First-principles data

Ta2Ru3IrCo2 (Pmm2) was studied in DFT (r2SCAN), where its lattice constant a equals 3.800 Å, its lattice constant b equals 3.846 Å, its lattice constant c equals 7.522 Å, its density equals 14.73 g/cm³ and its mean distance to the nearest neighbour equals 2.639 Å.

tetragonal MgNi5Sn (P4/mmm, #123) (using the MgPd5Sn cell parameters) was studied in DFT (r2SCAN), where its mean distance to the nearest neighbour equals 2.684 Å and its mean distance from the Ni site to its first shell of neighbours equals 2.746 Å.

orthorhombic TaGe (Immm, #71) was studied in DFT (PBEsol), where its volume equals 17.1 Å³/atom.

Within DFT (r2SCAN), tetragonal Ba2Ni2Pd2Sb3 (I-4m2, #119) is found to have an elastic constant C33 of 119.8 GPa, an elastic constant C44 of 26.57 GPa, a Poisson's ratio (Hill average) of 0.319, a longitudinal speed of sound in a polycrystal of 3.886 km/s, a transverse speed of sound in a polycrystal of 2.005 km/s and an elastic Debye temperature of 230.1 K.